When Li2CaY3S6 in C2/m is calculated with PET-OMat-S (machine-learned potential), the bulk modulus B is 57 GPa.

When Sc3Fe8Ga in R3m is calculated with PET-OMat-S (machine-learned potential), the bulk modulus B is 81 GPa.

We ran PET-OMAD-S (machine-learned potential) on monoclinic Ge1 S2 Sc5 Se3 in Cm, no. 8 and found that its bulk modulus B is 71 GPa.

When Pd7Au2 in C2/m is calculated with EAM (force field), the bulk modulus B is 183 GPa.

When cubic Cr2 Ta1 W1 in Fm-3m, no. 225 is calculated with PBEsol, the bulk modulus B is 271 GPa.

We ran MACE-MPA-0 (machine-learned potential) on BaAuO2 in P63/mmc and found that its bulk modulus B is 41 GPa.

We ran PBEsol on In6GaAs2Sb5 in R3m and found that its bulk modulus B is 46 GPa.

When rhombohedral Co4 Cu2 Ni1 in R-3m, no. 166 is calculated with PET-OMat-S (machine-learned potential), the bulk modulus B is 177 GPa.

We ran MACE-MPA-0 (machine-learned potential) on orthorhombic C1 N1 Sc8 Si4 in Cmmm, no. 65 and found that its bulk modulus B is 102 GPa.

We ran MEAM (force field) on MoPt5 in P-62m and found that its bulk modulus B is 272 GPa.

We ran AM05 on hexagonal B1 C1 Na1 in P-6m2, no. 187 and found that its bulk modulus B is 138 GPa.

When hexagonal Al5 Ni1 Sc3 in P-62m, no. 189 is calculated with SevenNet-l3i5 (machine-learned potential), the bulk modulus B is 87 GPa.

We ran PBEsol on orthorhombic Al3 Pt1 Ta1 Ti1 in Amm2, no. 38 and found that its bulk modulus B is 161 GPa.

We ran r2SCAN on orthorhombic Nb1 P2 Ta1 Ti4 in Amm2, no. 38 and found that its bulk modulus B is 177 GPa.

We ran PBEsol on tetragonal Au1 Ni1 Pd1 Zn3 in I4/mmm, no. 139 and found that its bulk modulus B is 161 GPa.

We ran PBEsol on monoclinic Ag2 Ge1 Te3 in Cc, no. 9 and found that its bulk modulus B is 45 GPa.